Calculations on aqueous [SbF6]⁻ (octahedral, singlet) with B3LYP-D4/C-PCM with no outer waters yield a maximum harmonic vibrational wavenumber of 605 cm^-1. Calculations on an O atom (bonded to 2 Ga and 1 Zn; 3.89 Å from the defect) at an O vacancy holding two H (charge 0; as two H on metals; the missing O was bonded to 3 Ga; nearest metals Ga at 1.6 Å, Ga at 2.0 Å, Ga at 2.1 Å, Ga at 3.5 Å and Ga at 3.5 Å) in amorphous Ga-Zn oxide (Ga:Zn = 5:1) with HSE06 on r2SCAN geometries (remark: such values missed their lab check; a learned potential made the glass) yield a ¹⁷O NMR quadrupolar coupling parameter C_Q of 5.13 MHz.